DFT results

## LaSrAsS (R3m, No. 160)
r2SCAN results
lattice constant a: 4.355 Å
lattice constant c: 21.22 Å

## ordered Ga0.4Al0.6P (R3m, No. 160)
HSE06 results
lattice constant a: 3.865 Å
lattice constant c: 47.33 Å
density: 3.054 g/cm³
mean distance to the nearest neighbour: 2.365 Å
shortest distance between two atoms: 2.363 Å

## ordered ZrS1.75Se0.25, 2D slab
r2SCAN results
lattice constant a: 7.413 Å
height between the outermost atoms: 3.057 Å

## ordered BeS0.5Te0.5 (I-42d, No. 122)
r2SCAN results
lattice constant a: 5.273 Å
lattice constant c: 10.50 Å

## MnBi2ZnO6 (R3, No. 146)
HSE06 results
lattice constant a: 5.533 Å
lattice constant c: 13.73 Å

## Pd2Si (P31m), Co substituting for Pd (4-fold site), 1 in 18
r2SCAN results
lattice constant a: 6.401 Å
lattice constant c: 3.527 Å
mean distance from the doped site to its 4 nearest neighbours: 2.282 Å
change in volume per atom: -1.246 %

## HgBeGeSe4 (I-4, No. 82)
r2SCAN results
lattice constant a: 5.720 Å
lattice constant c: 10.39 Å

## ordered MgSnP0.5As1.5 (C2, No. 5), nitrogen-on-phosphorus substitution, 1 in 4
r2SCAN results
lattice constant a: 12.98 Å
lattice constant b: 6.018 Å
lattice constant c: 5.958 Å
mean distance from the doped site to its 4 nearest neighbours: 2.157 Å
change in volume per atom: -3.660 %